DFT-PBEsol gives a neutral Se vacancy (next to 3 Cr and 1 Zn) in Zn2Cr3GaSe8 (R-3m) (28-atom cell, from the pure elements) (remark: not the ground state) a formation energy of 2.87 eV.
BEEF-vdW predicts that a neutral Hg-on-Cd antisite (next to 2 S and 2 Te) in Cd2Hg2STe3 (Pmm2) (32-atom cell, from the pure elements) (remark: doubtful: it includes the strain energy of another functional's geometry) has a formation energy of 1.06 eV.